DFT results

Be3Tc (space group Pm-3m, No. 221) by DFT (PBE) -> magnetic moment 0.06 μ_B/atom
ThGe2O6 (space group R32) by r2SCAN meta-GGA -> electronic contribution to the dielectric constant 4.50, frequency of the lowest-lying optical mode 30 cm⁻¹, maximum phonon frequency ω_max at Γ (with NAC) 838 cm⁻¹, width of the negative-permittivity region between 770 and 1250 cm⁻¹ 0 cm⁻¹
F8LiNaY2 (space group Cmcm, No. 63) by r²SCAN+rVV10 -> wavenumber of the lowest optical phonon at the Γ point -43 cm⁻¹, maximum phonon frequency ω_max at Γ (with NAC) 596 cm⁻¹
NSr3Tl (space group P6_3/mmc, No. 194) by r²SCAN+rVV10 -> formation energy from the elements -0.63 eV/atom